First-principles data

Crystal & Space group & System & Method & Result \\
\hline
Ni3Mg2O8 & C2/m & tungsten substitutional on nickel & the study of a defect (r2SCAN, against HSE06's band edges) & E_form (mid-gap Fermi level, growth conditions favoring the defect) 1.50 eV \\
AlBa3As3 & Cmce & carbon substitutional on arsenic & the study of a defect (r2SCAN+rVV10, against HSE06's band edges) & E_form (mid-gap Fermi level, growth conditions favoring the defect) 2.05 eV \\
coesite (SiO2) & C2/c & interstitial sulfur & the study of a defect (r2SCAN, against HSE06's band edges) & E_form (mid-gap Fermi level, growth conditions favoring the defect) 4.51 eV; interstitial E_f at EF = Eg/2 (elemental chemical potential) 4.51 eV \\
zinc-blende InP & - & lithium substitutional on indium & the study of a defect (r2SCAN+rVV10, against HSE06's band edges) & E_form (mid-gap Fermi level, growth conditions favoring the defect) 1.77 eV \\